Simulation summary

## α-quartz silicon(IV) oxide (P3<sub>2</sub>21, #154), C<sub>Si</sub>-F<sub>O</sub> complex, spin-polarized, total moment 0 μB at charge state +1 and 1 μB at charge state 0, not the lowest-energy structure but a metastable one at charge state 0
DFT (r2SCAN) results
remark: such values missed their lab check
relaxation energy (charge +1, from the geometry of charge 0): 2.49 eV
Huang Rhys factor (charge +1, from the geometry of charge 0): 46
effective phonon energy (charge +1, along the +1/0 configuration coordinate): 50 meV
relaxation energy (charge 0, from the geometry of charge +1): 1.92 eV
Huang Rhys factor (charge 0, from the geometry of charge +1): 31
effective phonon energy (charge 0, along the +1/0 configuration coordinate): 56 meV

## B3 (zinc blende) Al<sub>0.67</sub>Sc<sub>0.33</sub>N substitutionally doped with 2.08 cation% Hf and 2.08 anion% C, no applied stress, one SQS realization with cell contents Al<sub>31</sub>Sc<sub>16</sub>HfCN<sub>47</sub>
HSE06 on r2SCAN+rVV10 geometries results
remark: this method missed its lab check
calculated band gap (counting any defect levels): 3.1 eV

## an N vacancy with added H near the interface of SiO2 on the polar faces of GaN, 1.3 Å into the GaN from interface 1, the Ga face, (0001), of GaN against SiO2
hybrid DFT (HSE06) results
remark: one site in one model; the defect moves or rebonds away from this site; includes a wider rearrangement of the stack; an unsure charge correction; its depth differs with its charge; not checked against measurements
passivation reaction energy (negative if exothermic) exchanging atoms with H2 molecules (Fermi level at mid-gap of GaN): 0.34 eV

## H-covered GaP(001)-2×2, neutral Bi atom on P's site, one H on each dimer, 1.18 nm² cell
r2SCAN+rVV10 results
remark: this method missed its lab check
segregation energy from the ninth atomic layer to the top atomic layer (a threefold site next to one anion) (negative if favourable): -1.57 eV
segregation energy from the ninth atomic layer to the third atomic layer (negative if favourable): -0.74 eV
segregation energy from the ninth atomic layer to the fifth atomic layer (negative if favourable): -0.06 eV
segregation energy from the ninth atomic layer to the seventh atomic layer (negative if favourable): -0.15 eV

## amorphous In-Ga-Zn oxide (In:Ga:Zn = 1:1:4), O atom (bonded to 4 Zn at 1.91 to 2.06 Å), defect-free, quenched sample 6
DFT (r2SCAN) results
remark: such values missed their lab check; a learned potential made the glass
quadrupole coupling C_Q of ¹⁷O: 1.75 MHz
field-gradient asymmetry η: 0.41

## fluorinated β-Ga<sub>2</sub>O<sub>3</sub>(010), θ(F) = 11.6 nm⁻², ligand transfer F* + CH3COCl → Cl* + CH3COF, which hands Cl to a top Ga atom (originally bonded to 3 F and 2 O), surface unit cell of 1.37 nm²
RPBE//r2SCAN+rVV10 results
remark: not checked against measurements; the ligand ends on another atom; the surface is metastable, as it has a lower form
reaction energy (from the most strongly bound state found to the separated products): 0.05 eV

## H/Si<sub>0.5</sub>Ge<sub>0.5</sub>(100)-(2×1) with 1 H on every dimer atom, reaction Si-H* + MgCp2 → Si-Mg(C5H5)* + CpH (ligand exchange on a hydrogen-ended surface), surface cell area 1.22 nm²
r2SCAN+rVV10 results
remark: not checked against measurements; one random arrangement of the alloy
activation barrier (from the adsorbed state): 1.27 eV
transition-state energy (relative to the separated reactants): 0.79 eV
reverse barrier (from the adsorbed products): 0.49 eV
overall barrier (largest rise from any state to a later one, desorption included): 1.27 eV

## HfO<sub>2</sub> (polar orthorhombic, No. 29) doped with La and P on 6.25% and 6.25% of the cation sites respectively, no applied stress, one SQS realization with cell contents Hf<sub>28</sub>La<sub>2</sub>P<sub>2</sub>O<sub>64</sub>
DFT (LDA) results
remark: not checked against measurements; the polar phase is strongly distorted
lattice constant a: 5.216 Å
lattice constant b: 5.035 Å
lattice constant c: 5.076 Å

## non-crystalline InGaZnO<sub>4</sub>, reaction Ga-O + NH3 → Ga-NH2 + H-O of one molecule with one Ga-O bond, at a representative 1.84 Å Ga–O bond, with the attacked Ga coordinated by 4 O, and the leaving O by 2 Ga and 1 Zn at 115° and 122° to that bond
rev-vdW-DF2 on r2SCAN+rVV10 geometries results
remark: the same calculation in r2SCAN+rVV10 missed its lab check on reaction energies; a learned potential made the glass; other bonds change too; the search is unsure in glasses with a metal; the attacked bond doesn't fully break; includes a lasting rearrangement of the glass
reaction energy (from the free gas and the empty glass, negative if favourable): 1.83 eV

## α-Al<sub>2</sub>O<sub>3</sub>(0001) bearing 15.3 bridging OH per nm² (hydroxylated), reaction O-TaCl4* + H2O → O-TaCl3(OH)* + HCl (co-reactant's ligand exchange; following O-H* + TaCl5 → O-TaCl4* + HCl; the grafted Ta is bonded to one O and two OH of the surface), 1.37 nm² surface cell
r2SCAN+rVV10 results
highest occupied level of the slab (before the step, relative to vacuum): -7.05 eV
lowest unoccupied level of the slab (before the step, relative to vacuum): -3.67 eV
change in the cell's outward dipole (at the transition state, from the surface before the step): 0.10 e Å

## RhCl3 adsorbed on Si-terminated MnP-type RhSi(011) (axes b < a < c) precovered with 7.6 CH3 per nm², 1.58 nm² surface supercell
r2SCAN+rVV10//rev-vdW-DF2 results
remark: the same calculation in rev-vdW-DF2 missed its lab check on clean surfaces; the layer rearranges into a higher form than its reference, and a lower one may exist; the search may have missed a lower arrangement of the layer
adsorption energy (negative if bound): -2.67 eV

## a-Ga-Zn-O (cation ratio Ga:Zn = 1:2), Zn atom (bonded to 4 O; 3.93 Å from the defect) at an O vacancy holding one H (charge +1; as H on metal; the missing O was bonded to 1 Ga and 2 Zn; nearest metals Ga at 1.7 Å, Zn at 1.9 Å, Zn at 3.3 Å, Zn at 3.3 Å and Ga at 3.3 Å)
DFT (r2SCAN) results
remark: not checked against measurements; a learned potential made the glass; without the cell's charged background, about 0.2 eV higher per unit of positive charge; with the core hole its sign may differ
initial-state Zn 1s binding-energy shift (relative to its element's mean in the defect-free film): 0.28 eV
initial-state Zn 1s binding-energy shift (relative to the same atom without the defect): 0.61 eV